{"compound": "(110)-oriented AlIn4Mg5 surface", "space_group": "P4/mmm", "system": "4.5 Å thick film", "method": "DFT (PBEsol)", "surface energy per unit area [J m-2]": 0.72}
{"compound": "(010)-oriented double perovskite PtLa2MgO6 surface", "system": "8.5 Å thick film", "method": "MACE-MPA-0 (machine-learned potential)", "surface energy per unit area [J m-2]": 1.23}
{"compound": "(100)-oriented GaCuAu4 surface", "space_group": "Cmmm", "system": "8.3 Å thick film", "method": "HSE06 hybrid DFT", "remark": "doubtful: it includes the strain energy of another functional's geometry", "surface energy per unit area [J m-2]": 0.93}
{"compound": "(11-20)-oriented ZnHg2MgTe4 surface", "space_group": "R3m", "system": "9.0 Å thick film", "method": "HSE06 hybrid DFT", "surface energy per unit area [J m-2]": 0.19}
{"compound": "(110)-oriented MoWTaSi6 surface", "space_group": "I4mm", "system": "6.8 Å thick film", "method": "r²SCAN+SOC", "remark": "doubtful: it includes the strain energy of another functional's geometry", "surface energy per unit area [J m-2]": 2.31}
{"compound": "(11-20)-oriented Zn3Mg2Se4Te surface", "space_group": "R3m", "system": "4.1 Å thick film", "method": "DFT (PBEsol)", "surface energy per unit area [J m-2]": 0.29}
{"compound": "(11-20)-oriented TlKCl2 surface", "space_group": "R3m", "system": "10.8 Å thick film", "method": "DFT (PBEsol)", "surface energy per unit area [J m-2]": 0.18}
{"compound": "MgTiAu4", "space_group": "P4/mmm", "system": "(101) surface, 12.7 Å film", "method": "HSE12", "remark": "doubtful: it includes the strain energy of another functional's geometry", "surface energy per unit area [J m-2]": 1.56}